Simulation summary

Calculations on Ni at an interstitial site in ferroelectric LiNbO$_{3}$ with HSE (remark: a lower state may be missing; less sure for a partly filled d or f shell; a charge may not be stable; the host's gap is unsure; this method missed its lab check) yield a transition level above valence band (+1/0) of 4.54 eV and a transition level below conduction band (+1/0) of 0.69 eV.

Calculations on monoclinic (P21/c) ZrO2 with Cr on 6.25% of the cation sites and compensating vacancies on 1.56% of the O sites (stress-free, one quasi-random Zr30Cr2O63 cell) with r²SCAN (remark: not checked against measurements) yield a shortest edge of the pseudocubic cell of 5.149 Å, a middle edge of the pseudocubic cell of 5.189 Å and a longest edge of the pseudocubic cell of 5.340 Å.

With r²SCAN, we obtain for an O atom (bonded to 2 In, 1 Ga and 1 Zn at 1.99 to 2.18 Å) in amorphous indium gallium zinc oxide with an atomic ratio of In:Ga:Zn = 1:3:2 (no defects, quench #3) (remark: such values missed their lab check; a learned potential made the glass) a quadrupole coupling C_Q of ¹⁷O of -2.54 MHz and a field-gradient asymmetry η of 0.12.

Calculations on Ru [P6$_{3}$/mmc, no. 194] (constant hydrostatic P = −2 GPa, tension ∥ [2-1-10], other σ$_{ij}$ relaxed, σ and ε referenced to the state under P alone) with RPBE (remark: not checked against measurements) yield an ideal tensile strength (first peak of the true stress) of 26.7 GPa and an engineering tensile strain at the peak stress of 12.5 %.

With RPBE-D3//r2SCAN+rVV10, we obtain for C2H6 adsorbed on hydroxylated monoclinic HfO2(-111), with 2.3 terminal OH and 2.3 bridging OH per nm² (coverage 0.76 per nm², intact) (remark: not checked against measurements) an adsorption energy (negative if bound) of -0.30 eV.

With rev-vdW-DF2//r2SCAN+rVV10, we obtain for the reaction Si-H* + Mo(NMe2)4 → Si-NMe2* + MoH(NMe2)3 (Mo(NMe2)4 = tetrakis(dimethylamido)molybdenum) on H-passivated Si(100)-2×1 with each dimer atom bonded to one H (simulation cell cross-section 1.18 nm²) (remark: r2SCAN+rVV10 missed its lab check on barriers; from a constrained structure, not a true saddle) a transition-state energy (relative to the separated reactants) of 0.24 eV.

Calculations on KNbO$_{3}$ perovskite (epitaxial (001) film, -3% in-plane biaxial strain, P4mm symmetry) with r2SCAN+rVV10 (remark: not checked against measurements) yield an effective coordination number of Nb of 5.1, a largest displacement of Nb from its ideal site of 0.25 Å and a largest displacement of O from its ideal site of 0.01 Å.

With r²SCAN, we obtain for an In atom (bonded to 5 O; 3.71 Å from the defect) at interstitial H (charge +1; as a hydroxyl; nearest metals Zn at 2.5 Å, Ga at 2.6 Å, In at 2.6 Å, Zn at 2.9 Å and In at 3.1 Å) in InGaZnO$_{4}$ quenched into the amorphous state at 270 K ps⁻¹ (remark: not checked against measurements; a learned potential made the glass; without the cell's charged background, about 0.2 eV higher per unit of positive charge; with the core hole its sign may differ) an initial-state In 1s binding-energy shift (relative to its element's mean in the defect-free film) of -0.08 eV and an initial-state In 1s binding-energy shift (relative to the same atom without the defect) of -0.05 eV.